[r2SCAN+rVV10] ZrCp(NMe2)3 adsorbed on a free monolayer of WS2, adsorbed without dissociation, 0.72/nm²: shortest nonbonded distance from adsorbate H to surface S = 2.76 Å, largest change in Zr-C bond length on adsorption = -0.049 Å, largest change in Zr-N bond length on adsorption = 0.026 Å